Calculated properties

We ran HSE06 ΔSCF on r²SCAN+rVV10 geometries on a surface Ge atom (bonded to Si and 2 Ge, and to O of the adsorbate; 0.6 Å below the adsorbate-free surface's top heavy atom) beside intact adsorbed O2 on bare Si0.5Ge0.5(100), with buckled dimers (p(2×2)) (coverage 0.82 per nm²) (remark: one random arrangement of the alloy; a 3p hole stands in for the 3d one; at best metastable, as a reacted form is lower) and found that its Ge 3d5/2 core-level binding energy (CLBE, from the surface's pre-adsorption vacuum level, aligned to one measured peak) is 34.37 eV and its Ge 3d5/2 chemical shift referenced to the substrate's own Ge 3d5/2 line is 0.43 eV.

When a Ge atom (in Cl2Ge; bonded to 2 Cl, and to Ta of the surface) of reacted GeCl4 (split into Cl2Ge (on Ta) and 2 × Cl (on Ta)) on bare cubic TaN(100), distorted (coverage 0.65 per nm²) is calculated with PBEsol ΔSCF on r²SCAN+rVV10 geometries (remark: its lab check passed, but had no case like this; the thin slab distorts; the surface is metastable, as it has a lower form; the slab is probably too thin, so it may be 0.4 eV off; a 3p hole stands in for the 3d one; other products may be lower), the Ge 3d5/2 binding energy (referenced to the Fermi level, calibrated to one measured line) is 29.54 eV.